First-principles data

We ran r²SCAN on ErCu4Au (F-43m) and found that its density of states at the Fermi level is 0.54 per eV per atom.